Formula & System & Theory & Remark & Result \\
\hline
the gas-phase protolysis RhCl3 + CH3C(O)OH → Rh(CH3C(O)O)Cl2 + HCl & - & CCSD(T)//ωB97X-D3(BJ) & the same calculation in ωB97M-V missed its lab check on activation energies; a ground state's spin is unsure; its basis overbinds saddles with such heavy atoms, so the barrier is probably too low & Δ‡H at 298 K (triplet PES, referenced to separated reactants) -23.3 kJ mol⁻¹ \\
interstitial Ir in amorphous GeSe$_{2}$ & charge +2, Fermi level at mid-gap, mean over cells' lowest sites & DFT-r2SCAN & not checked against measurements; a learned potential made the glass; the guest binds to a flaw of the glass in some cells & solution energy with respect to elemental bulk Ir 0.69 eV; formation energy with μ_Ir set to the energy of an isolated Ir atom -6.41 eV \\